First-principles data

With transition-state theory on rev-vdW-DF2//r2SCAN+rVV10 (no better than guessing on published processes), we obtain for the initial uptake of MoCl5 after the inhibitor (dimethylamino)trimethylsilane (100 Pa; a full layer wherever it stays) on bare W(110) versus amorphous Si3N4 with 4.3 NH2 and 4.3 NH per nm² (precursor partial pressure 10 Pa) (remark: this method missed its lab check on sticking probabilities; first steps on ideal surfaces, not a film's selectivity; one patch of a glass that a learned potential made; the slab has a lower form; this approach missed its lab check on selectivity; uptake on Si3N4 may be too high; uptake on W(110) may be too high) a log10 of the W(110)/Si3N4 uptake rate ratio at 250 °C of 0.0 and a log10 of the W(110)/Si3N4 uptake rate ratio at 400 °C of 0.5.